At the GGA-PBE level, gallium replacing aluminum in AlVLi2O4 in P2/m (substitution level 1/4) shows an a of 5.110 angstrom, a unit cell dimension b of 2.860 angstrom, a cell parameter along the c axis of 5.147 angstrom, an avg. dopant–NN distance (6 neighbors) of 2.024 angstrom and a change in average atomic volume of 1.250 %.